Simulation summary

- Bi₄SSe₃Te₂ (C2/m, no. 12): PBE+D3(BJ) mean interlayer distance 9.674 Å
- ZrTiS4 (P21212): WC mean atomic volume 20.1 Å^3/atom
- Sc₂YGaN₄ (Pmmm, no. 47): SCAN calculated band gap 0.94 eV
- MgZn₃Ge₂Si₂N₈ (P1, no. 1): LDA mean atomic volume 10.6 Å^3/atom
- CoCu₃ (C2/c, no. 15), (0 0 1) facet, slab thickness = 7.0 Å: r²SCAN total magnetic moment per atom 0.46 Bohr magnetons per atom
- SbI3Cl2F6 (P-1): LDA conduction-band effective mass 1.77 mₑ
- alpha-CsReO4 (I41/amd), (001) surface, 7.3 Å film: LDA E_vac − E_VBM 7.58 eV
- W, (1 1 1) facet, slab thickness = 7.4 Å: revPBE electronic DOS in a window of about ±0.2 eV centered on the Fermi energy 0.951 states/eV per atom
- alpha-SnO, 2D slab, 1 layer thick: PBE+D3 calculated direct band gap 3.157 eV; vs measured: bulk SnO (P4/nmm): smallest direct gap 2.27 eV
- NiCuSi (F4̄3m, no. 216), neutral Cu_Ni, supercell size: 24 atoms: GGA-PBEsol electronic DOS in a window of about ±0.4 eV centered on the Fermi energy 0.439 states/eV per atom
- PbO-type FeTe: PBE+D2 (remark: doubtful: it includes the strain energy of another functional's geometry) formation energy per atom 0.01 eV/atom
- InAl₂AsBi₂ (Cm, no. 8), (0 1 0) facet, slab thickness = 8.9 Å: r²SCAN E_vac − E_VBM 4.68 eV
- ScGaN₂ (C2/m, no. 12): GGA-PBE average electronic part of the relative permittivity 9.786, n_∞ (orientational average) 3.128
- GaAlO₃ (R3c, no. 161): GGA-PBEsol mean atomic volume 9.1 Å^3/atom
- WPt₃ (I4/mmm, no. 139), (1 0 0) facet, slab thickness = 3.9 Å: GGA-PBE electron work function 5.50 eV
- AlIn₃Ga₂As₆ (P1, no. 1): GGA-PBE ΔH_mix relative to In₂GaAs₃ (Imm2) and Al₂GaAs₃ (Imm2) 5.766 meV per atom
- ScZnAlO4 (R3m), Sn substituting for Al, 1 in 4: GGA-PBEsol lattice parameter a 3.274 Å, c-axis lattice parameter 25.55 Å, ⟨d_NN⟩ (dopant site, 5-fold coordination) 2.084 Å, atomic volume change ΔΩ/Ω_0 4.635 %
- chalcopyrite MgSiP₂, (1 1 0) facet, slab thickness = 8.1 Å: GGA-PBEsol average nearest-neighbour interatomic distance 2.280 Å, slab thickness d between the centres of the outermost atoms 6.881 Å, min. internuclear distance 2.128 Å
- Hf5N5SO (Cm): SevenNet-l3i5 (machine-learned potential) polycrystalline transverse sound velocity 2.435 km/s, Debye temperature derived from elastic moduli 344.3 K
- TaWTe₂S₂, 2D slab: LDA (remark: doubtful: it includes the strain energy of another functional's geometry) alloy formation energy referenced to the corresponding TaWS₄ and TaWTe₄ sheets -12.41 meV per atom
- HfZr2CN2 (P3m1): GGA-PBE electronic DOS in a window of about ±0.4 eV centered on the Fermi energy 0.299 states/eV per atom
- Mg₃ZnSi₄N₈ (R3̄m, no. 166): GGA-PBEsol (remark: doubtful: it includes the strain energy of another functional's geometry) formation energy per atom -1.13 eV/atom
- MoAl5 (R-3c), Nb substituting for Mo, 1 in 8: GGA-PBEsol (remark: doubtful: it includes the strain energy of another functional's geometry) energy of substitution -0.24 eV
- SnGeO₄ (I4₁md, no. 109), (1 1 0) facet, slab thickness = 4.6 Å: HSE06@PBE calculated direct band gap 3.728 eV